Computed values

| Crystal | Symmetry | Case | Theory | Remark | Result |
|---|---|---|---|---|---|
| orthorhombic PbTa2O6 | Pnma | +1.6% uniaxial strain along [001] | PBEsol | - | electron effective mass 1.09 m0 |
| rhombohedral ordered InP0.25As0.25Sb0.5 | R3m | +3% shear strain between [1-100] and [0001] | PET-OMat-S (machine-learned potential) | - | strain energy 1.726 meV/atom; tangential stress 0.572 GPa |
| VSi5C6 | P-4m2 | - | PET-OMat-S (machine-learned potential) | - | mean atomic volume 11 A^3/atom |
| AlInGa2O6 | P-3m1 | - | PBE | doubtful: it includes the strain energy of another functional's geometry | formation enthalpy -1.9 eV per atom |
| Sn2GePb5 | P3m1 | -1.5% uniaxial strain along [0001] | PBEsol | - | mean atomic volume 37 A^3/atom |
| rhombohedral ordered HgS0.5Se0.5 | R3m | on the lattice of Pb2SSe | LDA | doubtful | DOS near EF (about ±0.2 eV) 0.035 states/eV per atom |
| ordered In0.5AlGa0.5Se3 | - | two-dimensional crystal, +3.6% biaxial strain in its plane | PBE | doubtful | ionization potential 6.1 eV |
| hexagonal Co7Si4 | P-6m2 | no spin | r2SCAN | doubtful: it includes the strain energy of another functional's geometry | ΔE vs. the FM-initialized calculation 67.94 meV per Co atom |